Simulation summary

At the DFT (r2SCAN) level, cubic Cu3N shows a rms displacement along one axis (N, 0 K) of 5.1 pm, a rms displacement along one axis (N, 300 K) of 8.1 pm, a rms displacement along one axis (Cu, 0 K) of 4.8 pm and a rms displacement along one axis (Cu, 300 K) of 10.7 pm.
At the DFT (r2SCAN) level, Ge(TeO3)2 (P21/c) shows a rms displacement along one axis (O, 0 K) of 5.8 pm, a rms displacement along one axis (O, 300 K) of 10.2 pm, a rms displacement along one axis (Ge, 0 K) of 3.6 pm, a rms displacement along one axis (Ge, 300 K) of 8.1 pm, a rms displacement along one axis (Te, 0 K) of 3.5 pm and a rms displacement along one axis (Te, 300 K) of 8.7 pm.
According to DFT (r2SCAN), Ag2ZnSnS4 (I-4) has a rms displacement along one axis (S, 0 K) of 5.4 pm, a rms displacement along one axis (S, 300 K) of 12.2 pm, a rms displacement along one axis (Zn, 0 K) of 5.1 pm, a rms displacement along one axis (Zn, 300 K) of 12.6 pm, a rms displacement along one axis (Ag, 0 K) of 5.7 pm and a rms displacement along one axis (Ag, 300 K) of 18.1 pm.
According to DFT (r2SCAN), HfS3 (P21/m) has a rms displacement along one axis (S, 0 K) of 5.1 pm, a rms displacement along one axis (S, 300 K) of 9.4 pm, a rms displacement along one axis (Hf, 0 K) of 3.1 pm and a rms displacement along one axis (Hf, 300 K) of 7.7 pm.